DFT results

According to LAK on r²SCAN geometries, Ge:Si (Fd-3m, [Si] = 8.1×10²⁰ cm⁻³, 1.85% of Ge sites) (periodic dopants in charge state q = 0, undoped lattice parameters from r2SCAN, w/o SOC, CB edge taken as Ec(L)) (remark: not checked against measurements) has a change in VBM energy due to doping, with the host atom cores as reference of -0.013 eV, an unfolded spectral weight of the valence band maximum of 100 %, a projection of the VBM state onto Si of 1.1 %, a ΔE_CBM (doped minus undoped, host cores aligned) of 0.004 eV, a spectral weight retained by the conduction band edge of 100 % and a Si contribution to the conduction band minimum of 1.5 %.
According to TASK on r²SCAN geometries, SiC (polytype 3C, space group F-43m, dopant Te, Si-site dopant occupancy 3.12%, concentration 1.5×10²¹ cm⁻³) (non-SOC calculation, ordered array of charge-neutral dopants, undoped r2SCAN cell parameters, dopant point group -43m) (remark: not checked against measurements; another form is close in energy, and other methods may prefer it) has a change in VBM energy due to doping, with the host atom cores as reference of -0.112 eV, an unfolded spectral weight of the valence band maximum of 99 %, a projection of the VBM state onto Te of 0.8 %, a ΔE_CBM (doped minus undoped, host cores aligned) of -0.272 eV, a spectral weight retained by the conduction band edge of 98 % and a Te contribution to the conduction band minimum of 12 %.
At the HSE06 on r²SCAN geometries level, In2O3 (Ia-3) with W on 6.25% of the In sites (1.9×10²¹ cm⁻³) (periodic array of neutral dopants, site beside 6 O, at the undoped r2SCAN lattice, site symmetry 2, no spin-orbit coupling) (remark: not checked against measurements; another form is close in energy, and other methods may prefer it) shows a change in VBM energy due to doping, with the host atom cores as reference of -0.128 eV, an unfolded spectral weight of the valence band maximum of 87 %, a projection of the VBM state onto W of 0.2 %, a VBM exchange splitting ΔEex (minority − majority) of 0.013 eV, a ΔE_CBM (doped minus undoped, host cores aligned) of -0.147 eV and a spectral weight retained by the conduction band edge of 88 %.
According to TASK on r²SCAN geometries, F-43m GaAs containing 8.1×10²⁰ cm⁻³ of Be_Ga defects (3.7% of Ga sites) (neutral dopants in a periodic supercell, undoped r2SCAN lattice parameters, without SOC) (remark: not checked against measurements) has a change in VBM energy due to doping, with the host atom cores as reference of 0.060 eV, an unfolded spectral weight of the valence band maximum of 99 %, a projection of the VBM state onto Be of 0.6 %, a ΔE_CBM (doped minus undoped, host cores aligned) of 0.083 eV, a spectral weight retained by the conduction band edge of 96 % and a Be contribution to the conduction band minimum of 0.3 %.
At the LAK on r²SCAN geometries level, F-43m InAs containing 6.6×10²⁰ cm⁻³ of Cd_In defects (3.7% of In sites) (neutral dopants in a periodic supercell, lattice constants fixed at the undoped r2SCAN+rVV10 values, without SOC) (remark: not checked against measurements) shows a change in VBM energy due to doping, with the host atom cores as reference of 0.092 eV, an unfolded spectral weight of the valence band maximum of 95 %, a projection of the VBM state onto Cd of 2.9 %, a ΔE_CBM (doped minus undoped, host cores aligned) of 0.069 eV, a spectral weight retained by the conduction band edge of 99 % and a Cd contribution to the conduction band minimum of 1.0 %.
According to LAK on r²SCAN+rVV10 geometries, 2H-WS2 (P63/mmc) with Ta on 4.17% of the W sites (7.7×10²⁰ cm⁻³) (bulk layered crystal, periodic array of neutral dopants, at the undoped r2SCAN+rVV10 lattice, no spin-orbit coupling) (remark: not checked against measurements) has a change in VBM energy due to doping, with the host atom cores as reference of 0.090 eV, an unfolded spectral weight of the valence band maximum of 96 %, a projection of the VBM state onto Ta of 3.1 %, a ΔE_CBM (doped minus undoped, host cores aligned) of 0.038 eV, a spectral weight retained by the conduction band edge of 97 % and a Ta contribution to the conduction band minimum of 0.6 %.
At the LAK on r²SCAN geometries level, F-43m SiGe containing 8.7×10²⁰ cm⁻³ of Sb_Ge defects (3.7% of Ge sites) (ordered alloy, periodically repeated neutral dopants, lattice constants fixed at the undoped r2SCAN values, no SOC) (remark: not checked against measurements) shows a change in VBM energy due to doping, with the host atom cores as reference of -0.052 eV, an unfolded spectral weight of the valence band maximum of 100 %, a projection of the VBM state onto Sb of 2.8 %, a ΔE_CBM (doped minus undoped, host cores aligned) of -0.067 eV, a spectral weight retained by the conduction band edge of 99 % and a Sb contribution to the conduction band minimum of 5.1 %.
According to TASK on r²SCAN geometries, heavily yttrium-doped ZnO (P63mc, 6.25% of the zinc replaced, 2.6×10²¹ dopant atoms/cm³) (neutral dopants in a periodic supercell, undoped r2SCAN lattice parameters, without SOC) (remark: not checked against measurements) has a change in VBM energy due to doping, with the host atom cores as reference of 0.017 eV, an unfolded spectral weight of the valence band maximum of 76 %, a projection of the VBM state onto Y of 0.1 %, a ΔE_CBM (doped minus undoped, host cores aligned) of -0.067 eV, a spectral weight retained by the conduction band edge of 92 % and an Y contribution to the conduction band minimum of 3.5 %.
At the HSE06 on r²SCAN geometries level, β-Ga2O3 (C2/m) with Tl on 8.33% of the Ga sites (3.2×10²¹ cm⁻³) (periodic array of neutral dopants, site beside 6 O, at the undoped r2SCAN lattice, site symmetry m, no spin-orbit coupling) (remark: not checked against measurements) shows a change in VBM energy due to doping, with the host atom cores as reference of 0.011 eV, an unfolded spectral weight of the valence band maximum of 70 %, a projection of the VBM state onto Tl of 2.9 %, a ΔE_CBM (doped minus undoped, host cores aligned) of -0.315 eV, a spectral weight retained by the conduction band edge of 93 % and a Tl contribution to the conduction band minimum of 16 %.
At the LAK on r²SCAN geometries level, InAs (F-43m) with O on 3.7% of the As sites (6.6×10²⁰ cm⁻³) (periodic array of neutral dopants, at the undoped r2SCAN+rVV10 lattice, no spin-orbit coupling) (remark: not checked against measurements; its carriers are neither clearly free nor bound) shows a change in VBM energy due to doping, with the host atom cores as reference of -0.054 eV, an unfolded spectral weight of the valence band maximum of 92 % and a projection of the VBM state onto O of 0.8 %.
At the TASK on r²SCAN geometries level, Nb-doped InGaZnO₄ (R3m, 25% of Ga sites substituted, 3.1×10²¹ cm⁻³) (non-SOC calculation, crystal with distinct Ga and Zn layers, ordered array of charge-neutral dopants, local symmetry Cs, undoped lattice constants from r2SCAN) (remark: not checked against measurements; another form is close in energy, and other methods may prefer it; its carriers are neither clearly free nor bound) shows a change in VBM energy due to doping, with the host atom cores as reference of -0.096 eV, an unfolded spectral weight of the valence band maximum of 96 %, a projection of the VBM state onto Nb of 0.8 %, a VBM exchange splitting ΔEex (minority − majority) of 0.028 eV, a ΔE_CBM (doped minus undoped, host cores aligned) of 0.020 eV and a spectral weight retained by the conduction band edge of 87 %.
At the LAK on r²SCAN+rVV10 geometries level, Cl-doped 2H-WS₂ (P63/mmc) with 1.56% of S sites substituted (5.7×10²⁰ cm⁻³) (layered bulk, periodic dopants (q = 0), undoped r2SCAN+rVV10 cell, w/o SOC) (remark: not checked against measurements; its carriers are neither clearly free nor bound) shows a change in VBM energy due to doping, with the host atom cores as reference of -0.024 eV, an unfolded spectral weight of the valence band maximum of 99 %, a projection of the VBM state onto Cl of 0.2 % and a VBM exchange splitting ΔEex (minority − majority) of 0.027 eV.
According to r2SCAN, heavily germanium-doped GaN (P63mc, 2.78% of the gallium replaced, 1.2×10²¹ dopant atoms/cm³) (neutral dopants in a periodic supercell, undoped r2SCAN lattice parameters, without SOC) (remark: not checked against measurements) has a change in VBM energy due to doping, with the host atom cores as reference of -0.045 eV, an unfolded spectral weight of the valence band maximum of 96 %, a projection of the VBM state onto Ge of 0.2 %, a ΔE_CBM (doped minus undoped, host cores aligned) of -0.114 eV, a spectral weight retained by the conduction band edge of 99 % and a Ge contribution to the conduction band minimum of 2.3 %.
According to LAK on r²SCAN geometries, Sb-substituted R3m InGaZnO₄ (Ga-site fraction 6.25%, dopant density 7.7×10²⁰ cm⁻³) (crystalline, separate Ga and Zn layers, periodic dopants (q = 0), undoped r2SCAN cell, w/o SOC) (remark: not checked against measurements) has a change in VBM energy due to doping, with the host atom cores as reference of -0.001 eV, an unfolded spectral weight of the valence band maximum of 98 % and a projection of the VBM state onto Sb of 0.1 %.
According to HSE06 on r²SCAN geometries, β-Ga2O3 (C2/m) with H on 2.78% of the O sites (1.6×10²¹ cm⁻³) (periodic array of neutral dopants, site beside 3 Ga (1 of them tetrahedral), at the undoped r2SCAN lattice, site symmetry m, no spin-orbit coupling) (remark: not checked against measurements; another form is close in energy, and other methods may prefer it) has a change in VBM energy due to doping, with the host atom cores as reference of -0.046 eV, an unfolded spectral weight of the valence band maximum of 89 %, a projection of the VBM state onto H of 0.1 %, a ΔE_CBM (doped minus undoped, host cores aligned) of 0.028 eV, a spectral weight retained by the conduction band edge of 93 % and a H contribution to the conduction band minimum of 1.7 %.
According to r2SCAN, In2O3 (Ia-3) with Hf on 6.25% of the In sites (1.9×10²¹ cm⁻³) (periodic array of neutral dopants, site beside 6 O, at the undoped r2SCAN lattice, site symmetry 2, no spin-orbit coupling) (remark: not checked against measurements; another form is close in energy, and other methods may prefer it) has a change in VBM energy due to doping, with the host atom cores as reference of -0.098 eV, an unfolded spectral weight of the valence band maximum of 90 %, a projection of the VBM state onto Hf of 0.2 %, a ΔE_CBM (doped minus undoped, host cores aligned) of 0.076 eV, a spectral weight retained by the conduction band edge of 98 % and a Hf contribution to the conduction band minimum of 1.5 %.
According to HSE06 on r²SCAN geometries, Si:As (Fd-3m, [As] = 3.9×10²⁰ cm⁻³, 0.781% of Si sites) (neutral dopants in a periodic supercell, undoped r2SCAN lattice parameters, without SOC) (remark: not checked against measurements) has a change in VBM energy due to doping, with the host atom cores as reference of -0.024 eV, an unfolded spectral weight of the valence band maximum of 99 %, a projection of the VBM state onto As of 0.7 %, a ΔE_CBM (doped minus undoped, host cores aligned) of -0.048 eV, a spectral weight retained by the conduction band edge of 96 % and an As contribution to the conduction band minimum of 2.7 %.
At the TASK on r²SCAN geometries level, In2O3 (Ia-3) with Ge on 3.12% of the In sites (9.5×10²⁰ cm⁻³) (periodic array of neutral dopants, site beside 6 O, at the undoped r2SCAN lattice, site symmetry -3, no spin-orbit coupling) (remark: not checked against measurements; another form is close in energy, and other methods may prefer it) shows a change in VBM energy due to doping, with the host atom cores as reference of -0.015 eV, an unfolded spectral weight of the valence band maximum of 93 %, a projection of the VBM state onto Ge of 0.0 %, a ΔE_CBM (doped minus undoped, host cores aligned) of -0.156 eV, a spectral weight retained by the conduction band edge of 97 % and a Ge contribution to the conduction band minimum of 2.7 %.
According to HSE06 on r²SCAN geometries, Tl-doped Si (Fd-3m, 3.12 at.% substitutional Tl, 1.5×10²¹ cm⁻³) (neutral dopants in a periodic supercell, undoped r2SCAN lattice parameters, without SOC) (remark: not checked against measurements) has a change in VBM energy due to doping, with the host atom cores as reference of 0.380 eV, an unfolded spectral weight of the valence band maximum of 77 %, a projection of the VBM state onto Tl of 12 %, a ΔE_CBM (doped minus undoped, host cores aligned) of 0.086 eV, a spectral weight retained by the conduction band edge of 96 % and a Tl contribution to the conduction band minimum of 4.4 %.
According to LAK on r²SCAN+rVV10 geometries, 2H-MoSe₂ (P63/mmc) with 6.25% of the Se atoms replaced by As (2.0×10²¹ cm⁻³) (layered bulk, periodic dopants (q = 0), undoped r2SCAN+rVV10 cell, w/o SOC) (remark: not checked against measurements) has a change in VBM energy due to doping, with the host atom cores as reference of 0.283 eV, an unfolded spectral weight of the valence band maximum of 80 %, a projection of the VBM state onto As of 10 %, a ΔE_CBM (doped minus undoped, host cores aligned) of 0.064 eV, a spectral weight retained by the conduction band edge of 95 % and an As contribution to the conduction band minimum of 0.6 %.
According to TASK on r²SCAN geometries, F-43m SiGe containing 8.7×10²⁰ cm⁻³ of Ga_Si defects (3.7% of Si sites) (ordered alloy, periodically repeated neutral dopants, lattice constants fixed at the undoped r2SCAN values, no SOC) (remark: not checked against measurements) has a change in VBM energy due to doping, with the host atom cores as reference of 0.157 eV, an unfolded spectral weight of the valence band maximum of 94 %, a projection of the VBM state onto Ga of 4.6 %, a ΔE_CBM (doped minus undoped, host cores aligned) of 0.071 eV, a spectral weight retained by the conduction band edge of 98 % and a Ga contribution to the conduction band minimum of 1.2 %.
According to LAK on r²SCAN geometries, F-43m SiGe containing 2.2×10²⁰ cm⁻³ of Al_Ge defects (0.926% of Ge sites) (ordered alloy, periodically repeated neutral dopants, lattice constants fixed at the undoped r2SCAN values, no SOC) (remark: not checked against measurements) has a change in VBM energy due to doping, with the host atom cores as reference of 0.040 eV, an unfolded spectral weight of the valence band maximum of 97 %, a projection of the VBM state onto Al of 0.9 %, a ΔE_CBM (doped minus undoped, host cores aligned) of 0.016 eV, a spectral weight retained by the conduction band edge of 99 % and an Al contribution to the conduction band minimum of 0.2 %.
According to r²SCAN on r²SCAN+rVV10 geometries, 2H-MoS₂ (P63/mmc) with 12.5% of the Mo atoms replaced by Re (2.3×10²¹ cm⁻³) (layered bulk, periodic dopants (q = 0), undoped r2SCAN+rVV10 cell, w/o SOC) (remark: not checked against measurements) has a change in VBM energy due to doping, with the host atom cores as reference of -0.098 eV, an unfolded spectral weight of the valence band maximum of 98 %, a projection of the VBM state onto Re of 5.6 %, a ΔE_CBM (doped minus undoped, host cores aligned) of -0.120 eV, a spectral weight retained by the conduction band edge of 95 % and a Re contribution to the conduction band minimum of 15 %.
According to TASK on r²SCAN+rVV10 geometries, 2H-WS₂ (P63/mmc) with 6.25% of the S atoms replaced by As (2.3×10²¹ cm⁻³) (layered bulk, periodic dopants (q = 0), undoped r2SCAN+rVV10 cell, w/o SOC) (remark: not checked against measurements) has a change in VBM energy due to doping, with the host atom cores as reference of 0.230 eV, an unfolded spectral weight of the valence band maximum of 93 %, a projection of the VBM state onto As of 5.9 %, a ΔE_CBM (doped minus undoped, host cores aligned) of 0.042 eV, a spectral weight retained by the conduction band edge of 92 % and an As contribution to the conduction band minimum of 0.6 %.